Calculated properties

formula  symmetry  system  method  specific surface energy [J m⁻²]
B6 Ta5(131) surface  No. 65  B termination above TaB  DFT-r2SCAN  2.95
Mg4Al  Immm  (110) surface, ending in Mg4Al over Mg4Al  DFT-r2SCAN  0.60
Sb2TeSe2  R-3m  (0001) surface, ending in Se over Sb  r2SCAN+rVV10  0.16
B1 C4 Cu1 N4(110) surface  No. 215  N termination above C  DFT-r2SCAN  0.29
Mg5 Rh2(10-10) surface  No. 194  a half layer of Mg termination above Mg  DFT-r2SCAN  1.11
La3CuN3  P4/mmm  (110) surface, ending in La3CuN3 over La3CuN3  DFT-r2SCAN  0.79
B1 Nb1 S1(0001) surface  No. 166  S termination above Nb  r2SCAN+rVV10  0.21
F6 Ni1 Pb1(0001) surface  No. 148  a half layer of Ni termination above 3 F  r2SCAN+U  0.52
Rb4P2S6·6H2O(11-1) surface  No. 14  4 H (out of RbS2H4) termination above O, O (out of RbO), Rb, Rb (out of RbO), RbS2 (out of RbS2H4) and H  DFT-r2SCAN  0.23
C3 Hf1 Nb2(10-12) surface  No. 164  C3 Hf1 Nb2 termination above C3 Hf1 Nb2  DFT-r2SCAN  1.66
Ba2 Cu2 La1 O8 Ta1(103) surface  No. 123  a half layer of O termination above O  DFT-r2SCAN  0.96
olivine-type Mg2GeS4(201) surface  -  S (out of 3 S) termination above a half layer of Mg, MgS, 2 S (out of 3 S) and Ge  DFT-r2SCAN  0.53
Hg1 S4 Zn3(010) surface  No. 31  Zn2S2 termination above S  DFT-r2SCAN  0.46
Gd1 O4 Sr2(101) surface  No. 55  O termination above O  DFT-r2SCAN  0.91
Au1 Ca5 Pd2(001) surface  No. 140  a half layer of Au termination above 2 Ca  DFT-r2SCAN  0.58
Ba4 Bi3 O10(105) surface  No. 139  a half layer of Ba2O termination above O  DFT-r2SCAN  0.72
monoclinic LaTaO4(001) surface  -  O termination above La  DFT-r2SCAN  1.08
Ag3BiCd2O6  C2/m  (001) surface, ending in half a plane of Ag over 3 O  DFT-r2SCAN  1.06
Na2CaP2S6·8H2O(10-1) surface  No. 15  4 H termination above S  r2SCAN+rVV10  0.28
As1 Sb3 Te6(10-1) surface  No. 11  Te termination above Sb  r2SCAN+rVV10  0.29
Br3 H3 N1 Sc1(010) surface  No. 2  Br termination above Br and H  r2SCAN+rVV10  0.28
B2 Mg1 O6 Sr2(001) surface  No. 12  Sr termination above 2 O  DFT-r2SCAN  0.60
C15 GdFe2  Fd-3m  (111) surface, ending in half a plane of Fe over Gd  DFT-r2SCAN  1.49
trigonal BiF3(10-10) surface  -  F termination above BiF, F, F and BiF  DFT-r2SCAN  0.52